* a-SiO$_2$ (4.1 OH/nm²), reaction O-H* + O-SnMe3* → (O)2SnMe2* + CH4 (later ligand exchange; following O-H* + SnMe4 → O-SnMe3* + CH4; the grafted Sn is bonded to one O of the surface), 1.45 nm² surface cell: r2SCAN+rVV10 (remark: one patch of a glass that a learned potential made; charges from the smooth valence density) AIM charge of the reacting O atom in the transition structure -1.47 e, AIM charge of the reacting H atom in the transition structure 0.53 e, AIM charge of the reacting Sn atom in the transition structure 1.89 e, AIM charge of the reacting C atom in the transition structure -0.43 e